First-principles data

The (010) surface of Cs2AgNbS4 in Fddd (7.0 Å slab) was studied in r²SCAN+D3(BJ)+SOC (remark: doubtful: it includes the strain energy of another functional's geometry), where its surface energy equals 0.26 J m-2.